Calculated properties

Q: What does HSE06+D3(BJ) give for a 2D form of ordered PtSe<sub>1.5</sub>Te<sub>0.5</sub>?
A: The calculated widest gap near the Fermi level is 0.846 eV and the calculated gap between filled and empty levels is 0.846 eV.

Q: What does HSE give for wurtzite magnesium selenide?
A: The calculated widest gap near the Fermi level is 3.640 eV and the calculated gap between filled and empty levels is 3.640 eV.
When MgSe (zinc blende, F-43m) is measured, the band gap is 4.05 eV (300 K).